Calculated properties

DFT-HSE06 predicts that Cu(Mg) (10-fold site) in orthorhombic Mg-Y-Pt compound Mg5YPt in Cmcm, #63 (1/30 substitution) has a ΔE_sub of 0.25 eV.
DFT-HSE06 predicts that the (110) cubic Mg-Ti-Ir-Ga compound MgTiIrGa surface in F-43m, #216 (10.9 Å thick film) has a WF of 4.16 eV.
DFT-r2SCAN predicts that the (100) surface of In5GaAs2Sb4 in C2 (13.4 Å film) has a surface energy per unit area of 0.45 J m-2.
BEEF-vdW gives a sheet of VTe5 (vanadium telluride) a WF of 4.57 eV.
DFT-HSE06 gives Al(Au) in L12-ordered Au3Cu (1/24 substitution) an average DOS within approximately ±0.4 eV of the Fermi level of 0.254 states/eV per atom.
r2SCAN+SOC predicts that the (10-10) facet of hexagonal Sc3PtZn3Si2 (scandium platinum zinc silicide) in P-62m, #189 (16.9 Å thick film) has an average DOS within approximately ±0.2 eV of the Fermi level of 0.348 states/eV per atom.
HSE12s predicts that a (110) film of Au-Al compound Au2Al (approximately 10 Å thick) has an average DOS within approximately ±0.2 eV of the Fermi level of 0.207 states/eV per atom.
PET-OMat-S (machine-learned potential) predicts that tetragonal SrInAlTe4 (strontium indium aluminum telluride) in P4/nbm, #125 has an enthalpy of formation of -0.81 eV atom⁻¹.
DFT-r2SCAN predicts that rhombohedral Ba-Ni-Cu compound Ba2NiCu in R3m, #160 has an average DOS within approximately ±0.4 eV of the Fermi level of 0.815 states/eV per atom.
DFT-PBEsol gives Fe(B)^0 in CuAl2-type Fe2B (24 atoms/cell) an average DOS within approximately ±0.4 eV of the Fermi level of 0.993 states/eV per atom, a spin polarization near the Fermi level of 1.73 %, a total magnetization of the cell of 24.24 μ_B and a maximum atom-resolved spin moment of 1.658 μ_B.
DFT-r2SCAN predicts that a (10-10) film of MgNi2In (about 11 Å thick (on the ordered crystal's own axes), with Ga for the outermost In) has a WF of 4.48 eV.
r2SCAN+rVV10 gives V(Sr)^0 in rhombohedral SrB2PbO6 in R-3, #148 (vs. pure elements, 40 atoms/cell) an energy of formation of 11.81 eV.
MACE-MPA-0 (machine-learned potential) gives Ga(Ge) (4-fold site) in orthorhombic Sr2MgAu4Ge3 (strontium magnesium gold germanide) in C222, #21 (1/9 substitution) a ΔE_sub of -0.14 eV.
PET-OMAD-S (machine-learned potential) predicts that a neutral Si vacancy (site 4 of 5) in GeSi11 in P31m (36-atom cell, Ge-rich) has an energy of formation of 3.55 eV.
DFT-PBEsol gives Zn(Ga) (site 5 of 6) in triclinic Ga6AlSb7 (gallium aluminum antimonide) in P1, #1 (1/12 substitution) a calculated largest gap near EF of 0.231 eV and a calculated HOMO-LUMO gap of 0.000 eV.
DFT-r2SCAN gives the (110) tetragonal Ir-Co-Pt compound Ir3Co4Pt surface in P4mm, #99 (3.7 Å thick film) a total magnetic moment per atom of 1.46 Bohr magnetons per atom.
DFT-HSE06 predicts that Hf substituting for Gd in GdCu4In in F-43m (1 in 4) (remark: doubtful) has a total magnetization of the cell of 21.25 μ_B and a maximum atom-resolved spin moment of 6.919 μ_B.
SevenNet-0+D3(BJ) (machine-learned potential) predicts that orthorhombic KAgCO3 in Pcca, #54 has a bulk modulus of 35 GPa.
DFT-PBEsol predicts that the (11-20) facet of trigonal ScHf2N3 (scandium hafnium nitride) in P-3m1, #164 (9.5 Å thick film) has a surface energy per unit area of 3.09 J m-2.
DFT-r2SCAN gives tetragonal Mg-La-Y compound MgLa2Y in P4mm, #99 an average DOS within approximately ±0.2 eV of the Fermi level of 1.257 states/eV per atom and an average band velocity magnitude at EF of 2.905 10⁵ m/s.
PET-OMAD-S (machine-learned potential) gives monoclinic Ca3Hg2As2P2 in Cm, #8 a bulk modulus of 52 GPa.
mBEEF predicts that the (11-20) rhombohedral KHS surface in R3m, #160 (12.3 Å thick film) has a CBM depth below vacuum of 1.51 eV.
DFT-r2SCAN predicts that Bi(Sb)^0 in rhombohedral Sc2SbBi in R-3m, #166 (28 atoms/cell) has an average displacement of first-nearest-neighbor atoms away from the defect site of 0.039 Å and a displacement d_max of the most displaced host atom of 0.040 Å.
r2SCAN+D4+SOC predicts that S(Se)^0 (site 1 of 2) in monoclinic Se2S in P21, #4 (supercell of 48 atoms, under sulfur-rich conditions) (remark: doubtful: it includes the strain energy of another functional's geometry) has an energy of formation of -0.07 eV.